Simulation summary

crystal, case, theory, remark, initial-state O 1s core-level binding energy shift relative to the O average in the defect-free film [eV], initial-state ΔBE(O 1s) vs. the same atom without the defect [eV]
amorphous InGaZnO4 of low density (5.24 g/cm³), "O atom (bonded to 1 Ga and 2 Zn; 3.27 Å from the defect) at interstitial H (charge -1; as H on metal; nearest metals Ga at 1.5 Å, Ga at 2.8 Å, Zn at 3.0 Å, Ga at 3.1 Å and Zn at 3.7 Å)", r²SCAN, "not checked against measurements; a learned potential made the glass; usually not the lowest form at this charge; without the cell's charged background, about 0.2 eV higher per unit of positive charge; with the core hole its sign may differ", -0.54, -0.21